Computed values

At the r²SCAN level, Cd3Ca2O5 (space group No. 12) shows a mean net atomic charge of Ca from Bader analysis of 1.55 e, a mean net atomic charge of Cd from Bader analysis of 1.21 e and a mean net atomic charge of O from Bader analysis of -1.35 e.
According to r²SCAN, Sc2Ni3RhSi4 (space group P-4m2) has a mean net atomic charge of Sc from Bader analysis of 1.64 e, a mean net atomic charge of Ni from Bader analysis of -0.98 e, a mean net atomic charge of Rh from Bader analysis of -1.33 e and a mean net atomic charge of Si from Bader analysis of 0.25 e.
At the r²SCAN level, Yb4YO10B3 (space group No. 8) shows a mean net atomic charge of Yb from Bader analysis of 1.66 e, a mean net atomic charge of Y from Bader analysis of 2.24 e, a mean net atomic charge of B from Bader analysis of 2.38 e and a mean net atomic charge of O from Bader analysis of -1.60 e.
At the r²SCAN level, CuPdSrAs2 (space group No. 129) shows a mean net atomic charge of Sr from Bader analysis of 1.43 e, a mean net atomic charge of Pd from Bader analysis of -0.46 e, a mean net atomic charge of Cu from Bader analysis of 0.10 e and a mean net atomic charge of As from Bader analysis of -0.54 e.
According to r2SCAN+rVV10, HfTlPS5 (space group No. 2) has a mean net atomic charge of Tl from Bader analysis of 0.69 e, a mean net atomic charge of Hf from Bader analysis of 2.21 e, a mean net atomic charge of P from Bader analysis of 1.64 e and a mean net atomic charge of S from Bader analysis of -0.91 e.
At the r2SCAN+U level, CrPO4 (chromium(III) phosphate) (space group No. 62) shows a mean net atomic charge of Cr from Bader analysis of 1.97 e, a mean net atomic charge of P from Bader analysis of 3.87 e and a mean net atomic charge of O from Bader analysis of -1.46 e.
According to r²SCAN, AlCu7Y2 (space group No. 115) has a mean net atomic charge of Y from Bader analysis of 1.74 e, a mean net atomic charge of Cu from Bader analysis of -0.68 e and a mean net atomic charge of Al from Bader analysis of 1.27 e.
According to r²SCAN, RhCo3Hf4 (space group No. 166) has a mean net atomic charge of Hf from Bader analysis of 1.43 e, a mean net atomic charge of Co from Bader analysis of -1.25 e and a mean net atomic charge of Rh from Bader analysis of -2.00 e.